DFT results

formula	symmetry	case	method	remark	result
cubic Mg₆O₈Sn	Fm3̄m, cubic	Al_{Sn}, at the allowed chemical potentials that minimize its formation energy	r2SCAN with HSE06 band edges	further charges may be stable; The perfect crystal gains by a distortion that a defect or a carrier set off in another calculation, so it is probably unstable at 0 K, and these numbers are for the undistorted form	charge-state 0 formation energy (EF at the VB maximum) 0.75 eV
GaAl2As3	Cc	interstitial Al, in the growth that favours it most	r2SCAN with HSE06 band edges	further charges may be stable	charge-state +1 formation energy (EF at the VB maximum) 1.55 eV
SrAl2O4	P21	Ti on Al's site, site 2a at 0.27 0.65 0.2, in the growth that favours it most	r2SCAN with HSE06 band edges	-	charge-state 0 formation energy (EF at the VB maximum) 1.44 eV
Ga4TiO8	C2/m	Ni on Ga's site, site 4i at 0.24 0 0.64, in the growth that favours it most	r2SCAN with HSE06 band edges	further charges may be stable	charge-state +1 formation energy (EF at the VB maximum) -0.80 eV
stibioclaudetite (AsO₃Sb)	-	Sn_{Sb}, at the allowed chemical potentials that minimize its formation energy	r2SCAN+rVV10 with HSE06 band edges	-	charge-state +1 formation energy (EF at the VB maximum) 0.71 eV
rhombohedral O₁₂Sc₆W	R3̄, rhombohedral	Nb_{W}, at the allowed chemical potentials that minimize its formation energy	r2SCAN with HSE06 band edges	-	charge-state -1 formation energy (EF at the VB maximum) 2.61 eV
La5O2NS4	C2/m	N vacancy, in the growth that favours it most	r2SCAN with HSE06 band edges	further charges may be stable	charge-state +1 formation energy (EF at the VB maximum) -0.52 eV
ε-Bi₂O₃	-	Oᵢ, at the allowed chemical potentials that minimize its formation energy	r2SCAN with HSE06 band edges	further charges may be stable	charge-state +2 formation energy (EF at the VB maximum) 0.56 eV
Al2GeO4F2	Pnma	Al on Ge's site, in the growth that favours it most	r2SCAN with HSE06 band edges	further charges may be stable	charge-state 0 formation energy (EF at the VB maximum) 1.04 eV
tetragonal GeO₄Zr	I4₁/a, tetragonal	Sb_{Ge}, at the allowed chemical potentials that minimize its formation energy	r2SCAN with HSE06 band edges	further charges may be stable	charge-state +1 formation energy (EF at the VB maximum) -2.21 eV; charge-state 0 formation energy (EF at the VB maximum) 2.04 eV; charge-state -1 formation energy (EF at the VB maximum) 6.12 eV
Ba4RhSbO8	Cmmm	W on Sb's site, in the growth that favours it most	r2SCAN with HSE06 band edges	further charges may be stable	charge-state +1 formation energy (EF at the VB maximum) -0.92 eV
LaZnSbO	P4/nmm	N on O's site, in the growth that favours it most	r2SCAN with HSE06 band edges	-	charge-state 0 formation energy (EF at the VB maximum) 0.48 eV; charge-state -1 formation energy (EF at the VB maximum) 0.49 eV
NiAs-type BaO	P6₃/mmc, hexagonal	Cl_{O}, at the allowed chemical potentials that minimize its formation energy	r2SCAN with HSE06 band edges	further charges may be stable	charge-state +1 formation energy (EF at the VB maximum) -2.11 eV; charge-state 0 formation energy (EF at the VB maximum) 1.68 eV
rhombohedral CdGa₄Sb₄Se	R3m, rhombohedral	Mn_{Ga}, Wyckoff 3a (0, 0, 0.4), at the chemical potential limit that most favors the defect	r2SCAN+rVV10 with HSE06 band edges	further charges may be stable	charge-state -1 formation energy (EF at the VB maximum) 0.83 eV
TbBi2O4Br	P4/mmm	Bi on Tb's site, in the growth that favours it most	r2SCAN with HSE06 band edges	further charges may be stable	charge-state +1 formation energy (EF at the VB maximum) -0.51 eV; charge-state 0 formation energy (EF at the VB maximum) 0.07 eV
rhombohedral ordered LiTa₀.₂₅Nb₀.₇₅O₃	R3, rhombohedral	Ti_{Ta}, at the allowed chemical potentials that minimize its formation energy	r2SCAN with HSE06 band edges	-	charge-state +3 formation energy (EF at the VB maximum) -1.99 eV; charge-state +2 formation energy (EF at the VB maximum) -0.90 eV
t-AlF₃	-	Cl_{F}, lattice site 8j, frac. coords. 0.12 0.12 0.09, grown under conditions where the defect forms most readily	r2SCAN with HSE06 band edges	-	charge-state 0 formation energy (EF at the VB maximum) 0.23 eV
monoclinic Ag₆O₂₀Te₄W₃	C2/c, monoclinic	Nb_{W}, at (0.16, 0.31, 0.34), Wyckoff 8f, μi from equilibrium with the crystal's decomposition phases	r2SCAN with HSE06 band edges	further charges may be stable	charge-state +1 formation energy (EF at the VB maximum) 1.75 eV; charge-state 0 formation energy (EF at the VB maximum) 0.97 eV; charge-state -1 formation energy (EF at the VB maximum) 2.00 eV
triclinic At₄GeO₁₂	P1̄, triclinic	At_{Ge}, chemical potentials set by the host's decomposition products	r2SCAN with HSE06 band edges	further charges may be stable	charge-state +1 formation energy (EF at the VB maximum) -1.18 eV
wurtzite GaP	-	Mn_{Ga}, at the allowed chemical potentials that minimize its formation energy	r2SCAN with HSE06 band edges	-	charge-state 0 formation energy (EF at the VB maximum) 1.39 eV
tetragonal ordered Hf₀.₇₅Ti₀.₂₅O₂	I4̄2m, tetragonal	Hf_{Ti}, at the allowed chemical potentials that minimize its formation energy	r2SCAN with HSE06 band edges	further charges may be stable	charge-state 0 formation energy (EF at the VB maximum) 0.42 eV
orthorhombic O₃SrZn₂	Immm, orthorhombic	Co_{Zn}, at the allowed chemical potentials that minimize its formation energy	r2SCAN with HSE06 band edges	further charges may be stable	charge-state +3 formation energy (EF at the VB maximum) -1.48 eV; charge-state +2 formation energy (EF at the VB maximum) -2.04 eV; charge-state 0 formation energy (EF at the VB maximum) 0.24 eV
KScO2	R-3m	interstitial Sc, in the growth that favours it most	r2SCAN with HSE06 band edges	further charges may be stable	charge-state +3 formation energy (EF at the VB maximum) -4.72 eV; charge-state +2 formation energy (EF at the VB maximum) -0.48 eV; charge-state +1 formation energy (EF at the VB maximum) 3.17 eV
TiSn7O16	Immm	Nb on Ti's site, in the growth that favours it most	r2SCAN with HSE06 band edges	further charges may be stable	charge-state +1 formation energy (EF at the VB maximum) -2.90 eV; charge-state 0 formation energy (EF at the VB maximum) -0.10 eV
hexagonal antiperovskite Ba3SbN	P63/mmc	Cr on Ba's site, in the growth that favours it most	r2SCAN+rVV10 with HSE06 band edges	further charges may be stable	charge-state +4 formation energy (EF at the VB maximum) 1.56 eV; charge-state +3 formation energy (EF at the VB maximum) 0.95 eV; charge-state +2 formation energy (EF at the VB maximum) 0.70 eV; charge-state +1 formation energy (EF at the VB maximum) 1.21 eV; charge-state 0 formation energy (EF at the VB maximum) 1.99 eV
perovskite O₃ScY	-	Mn_{Sc}, at the allowed chemical potentials that minimize its formation energy	r2SCAN with HSE06 band edges	further charges may be stable	charge-state 0 formation energy (EF at the VB maximum) 0.37 eV
cubic IK₃O	Pm3̄m, cubic	Kᵢ, at the allowed chemical potentials that minimize its formation energy	r2SCAN+rVV10 with HSE06 band edges	-	charge-state +1 formation energy (EF at the VB maximum) -0.32 eV
α-OPb	P4/nmm, tetragonal	vanadium on the Pb site, at the allowed chemical potentials that minimize its formation energy	r2SCAN+rVV10 with HSE06 band edges	further charges may be stable	charge-state +3 formation energy (EF at the VB maximum) 0.90 eV; charge-state +2 formation energy (EF at the VB maximum) 0.21 eV
orthorhombic-I O₂Zr	Pbca, orthorhombic	Ta_{Zr}, at the allowed chemical potentials that minimize its formation energy	r2SCAN with HSE06 band edges	-	charge-state 0 formation energy (EF at the VB maximum) 0.56 eV
barytocalcite Ba₀.₅Ca₀.₅CO₃	-	Caᵢ, at the allowed chemical potentials that minimize its formation energy	r2SCAN with HSE06 band edges	further charges may be stable	charge-state +2 formation energy (EF at the VB maximum) -1.71 eV
Sr2PO3N	Pnma	N on O's site, site 8d at 0.23 0.53 0.33, in the growth that favours it most	r2SCAN with HSE06 band edges	-	charge-state 0 formation energy (EF at the VB maximum) 1.46 eV
anhydrite (CaO₄S)	-	Gd_{Ca}, at the allowed chemical potentials that minimize its formation energy	r2SCAN with HSE06 band edges	-	charge-state +1 formation energy (EF at the VB maximum) -3.32 eV; charge-state -1 formation energy (EF at the VB maximum) 7.25 eV; charge-state -3 formation energy (EF at the VB maximum) 19.34 eV